Calculations on substitutional Mn on the Si sublattice at the Σ5 (310)[001] symmetric tilt boundary in fluorite CoSi2 (solute coverage 1.12 atoms/nm²) with LDA + Landauer transport (remark: the same calculation in r2SCAN missed its lab check on pure metals' clean boundaries; a lower structure may exist; what a magnetic solute adds depends strongly on the functional; may not be converged) yield a specific resistance of one spin channel alone (spin up) of 4.88 fΩ m² and a specific resistance of one spin channel alone (spin down) of 4.89 fΩ m².
Calculations on the gas-phase dissociative ionization e⁻ + Ge(OH)(iPr-amd) → Ge(iPr-amd) + OH⁺ + 2 e⁻ (iPr-amd: N,N'-diisopropylacetamidinato) with ωB97M-V//ωB97X-D3(BJ) (remark: not checked against measurements) yield a thermochemical threshold energy at 0 K of 17.13 eV.